Calculated properties

MgAu2F8 [P2_1/c], O_{F}, on the 4e position, fractional coordinates 0.07, 0.1, 0.19
functional: r2SCAN with HSE06 band edges
0–0 transition energy for hole capture starting from charge state -1: 3.57 eV
lattice relaxation energy for hole capture by the -1 charge state: 0.56 eV
average phonon energy ⟨ħω⟩ for hole trapping at a defect of charge -1: 56 meV
lower-bound estimate of the Huang–Rhys parameter S for hole trapping in charge state -1: 9.9
classical hole capture barrier from the configuration coordinate diagram (initial charge -1): 4.07 eV
PL peak position for radiative hole capture by the -1 charge state: 3.01 eV

Mg6Ge2Si [Immm], (110) surface, ending in 3 Mg over Ge2Si
functional: r²SCAN
surface energy γ: 0.66 J m-2

Zn4V2O9 [P2_1], vanadium-on-zinc antisite defect, 2a position (0.28, 0.7, 0.39), optimal growth conditions for forming this defect
functional: r2SCAN with HSE06 band edges
formation energy with the Fermi level at midgap: -0.25 eV

BiSnBS4 [P2_1], In_{Sn}, defect formation energy minimized over growth conditions
functional: r2SCAN+rVV10 with HSE06 band edges
remark: further charges may be stable
formation energy with the Fermi level at midgap: 0.94 eV

Mg13Al14 [Im-3m], (310) surface, ending in Al over 2 Al (out of MgAl3), Mg, Mg2Al2, MgAl (out of MgAl3) and 2 Mg
functional: r²SCAN
surface energy γ: 0.86 J m-2

CuMg2GaSe4 [I-42m], N_{Se}
functional: r2SCAN with HSE06 band edges
remark: further charges may be stable
(-/0) level relative to the valence band maximum: 0.68 eV
(-/0) level's depth below the conduction band minimum: 1.54 eV

Gd2Ni2In [Cmmm], (110) surface, top layer Gd, then Ni
functional: r²SCAN
isotropic surface stress f (tensile positive): 1.2 N/m

skutterudite iridium triphosphide [Im-3], small hole polaron
functional: r²SCAN
remark: no self-trapped carrier was found
E_trap: 0.00 eV

SrZr6O2F22 [P6_3mc], V_{F}, 2a position (0, 0, 0.31), optimal growth conditions for forming this defect
functional: r2SCAN with HSE06 band edges
remark: The perfect crystal gains by a distortion that a defect or a carrier set off in another calculation, so it is probably unstable at 0 K, and these numbers are for the undistorted form; Its formation energy is below zero at every Fermi level, so either the crystal takes up this defect in bulk, or a competing phase that would limit it isn't listed
formation energy with the Fermi level at midgap: -2.50 eV

Cu2Ga2SeS3 [C2], V_{Se}
functional: DD-RSH-CAM
(0/2+) level relative to the valence band maximum: 0.47 eV
(0/2+) level's depth below the conduction band minimum: 2.05 eV
(-/0) level relative to the valence band maximum: 2.03 eV
(-/0) level's depth below the conduction band minimum: 0.49 eV
(2-/-) level relative to the valence band maximum: 2.05 eV
(2-/-) level's depth below the conduction band minimum: 0.47 eV

Y3CuSiS7 [P63]
functional: r2SCAN with HSE06 band edges
p-type doping limit above the VBM: 0.03 eV
n-type doping limit below the CBM: 0.62 eV

Li6Zr6HCl18 [P1], neutral V_{Li}, Wyckoff 1a, (x, y, z) = (0.88, 0.07, 0.63), Li-rich chemical potentials
functional: r²SCAN
ΔE_f: 2.05 eV

Cu2HgGeTe2S2 [Fmm2], (001) surface, top layer a half layer of Cu, then 2 Te
functional: r²SCAN
work function Φ: 4.19 eV

Rb2TeSe2 [Cmc2_1], (110) surface, top layer Rb, then Se and Te
functional: r2SCAN+rVV10
isotropic surface stress f (tensile positive): 0.1 N/m

SrBiO2Br [Cmcm], Sr vacancy, in the growth that favours it most
functional: r2SCAN with HSE06 band edges
defect formation energy ΔH_D,q (q = +2, E_F = E_V): 2.20 eV
defect formation energy ΔH_D,q (q = -1, E_F = E_V): 4.09 eV
defect formation energy ΔH_D,q (q = -2, E_F = E_V): 5.23 eV

NiCrO4 [Cmcm], (011) surface, ending in 4 O over Cr, from the bulk band edges
functional: HSE
electron affinity (EA): 5.55 eV